DFT results

Formula, Functional, Result
"F-43m InP(111)B on P63/mmc WSe2(0001), fit 2", r2SCAN+rVV10 with HSE06 band edges, valence band offset ΔEv (positive if lower in WSe₂) 0.291 eV; conduction band offset ΔEc (positive if lower in WSe₂) 0.258 eV
Bi₂MoO₆(100)/BeTe(110) interface, r2SCAN+rVV10 with HSE06 band edges, valence band offset ΔEv (positive if lower in BeTe) -3.10 eV; conduction band offset ΔEc (positive if lower in BeTe) -2.43 eV
C2/m Al2O3(100) on Fm-3m SrO(100), r2SCAN+rVV10 with HSE06 band edges, valence band offset ΔEv (positive if lower in SrO) -0.905 eV; conduction band offset ΔEc (positive if lower in SrO) 0.958 eV
CeO₂(110)/CuAlSe₂(110) interface, r2SCAN+rVV10 with HSE06 band edges, valence band offset ΔEv (positive if lower in CuAlSe₂) -2.05 eV; conduction band offset ΔEc (positive if lower in CuAlSe₂) -0.877 eV
CuGaO₂(011̄2)/cubic GeTe(100) interface, r2SCAN+rVV10 with HSE06 band edges, valence band offset ΔEv (positive if lower in GeTe) -1.17 eV; conduction band offset ΔEc (positive if lower in GeTe) 0.990 eV
hexagonal CdS(101̄0)/HfSiO₄(100) interface, r2SCAN+rVV10 with HSE06 band edges, valence band offset ΔEv (positive if lower in HfSiO₄) 3.05 eV; conduction band offset ΔEc (positive if lower in HfSiO₄) -2.05 eV
Cu₃TaS₄(110)/NaScO₂(0001) interface, r2SCAN+rVV10 with HSE06 band edges, valence band offset ΔEv (positive if lower in NaScO₂) 1.14 eV; conduction band offset ΔEc (positive if lower in NaScO₂) -1.80 eV
Cu₂HgGeS₄(103)/CuGaSe₂(103) interface, r2SCAN+rVV10 with HSE06 band edges, valence band offset ΔEv (positive if lower in CuGaSe₂) -0.178 eV; conduction band offset ΔEc (positive if lower in CuGaSe₂) -0.458 eV